DFT results

According to r²SCAN+rVV10, Ti-doped m-ZrO2 (P21/c), 6.25 cat% Ti (on a (111) polar-phase template at 0% epitaxial strain, in its own energetically favored orientation, one Zr30Ti2O64 quasirandom configuration) (remark: the monoclinic phase is strongly distorted) has an average Bader charge of Ti of 2.36 e, an average Bader charge of Zr of 2.69 e and an average Bader charge of O of -1.33 e.